Simulation summary

[PBEsol] BeZn3S4 (R3m), +1.6% uniaxial strain along [1-100]: low-frequency dielectric constant = 8.8
[Tersoff (force field)] GeSi5 (I-4m2), -3% uniaxial strain along [110]: elastic strain energy = 5.527 meV/atom, uniaxial stress (tension positive) = -2.809 GPa
[HSE06] tetragonal FeRhAl₂ intermetallic (P4/mmm, tetragonal): lowest optical phonon frequency at Γ (imaginary shown as negative) = 167.4 cm⁻¹
[PBEsol] Sr2ZrTiO6 (C2/m): VRH shear modulus G = 65.05 GPa, VRH-averaged elastic modulus E = 173.1 GPa, Poisson's ratio (Hill) = 0.330, aggregate compressional wave velocity VP = 6.936 km/s, polycrystalline transverse sound velocity = 3.492 km/s